CaSc4Se5 (No. 12) by OFR2 → mean density of states in a window of roughly ±0.4 eV centred on EF 0.485 states/eV per atom
Ga3N2P (R3), Ge substituting for Ga (next to 3 N and 1 P), 1 in 12 by DFT (PBEsol) → calculated gap between the highest occupied and lowest unoccupied levels 0.000 eV
Ni3Zn3Ga (R-3m), Si substituting for Ga, 1 in 4 by DFT-LDA (remark: doubtful: it includes the strain energy of another functional's geometry) → substitutional energy -0.1 eV
Y4PdCu2Zn (No. 166) by SOGGA (remark: doubtful: it includes the strain energy of another functional's geometry) → formation energy per atom -0.4 eV atom⁻¹